| compound | case | theory | result |
|---|---|---|---|
| HfO2 in the polar orthorhombic Pca2_1 phase | (111) film, biaxial in-plane strain of -1% | r²SCAN+rVV10 | volume per cation site 32.71 Å3; average polar anion displacement relative to the fluorite structure 0.293 angstrom; mean of the two in-plane normal stresses (positive in tension) -4.3 GPa |
| w-ZnO | film orientation (0001), biaxial strain -1%, switching path: uniform, via layered hexagonal | r²SCAN+rVV10 | average volume per cation in the transition-state structure 21.65 Å3; c/a (TS) 1.536; calculated E_gap (at the transition state) 1.42 eV |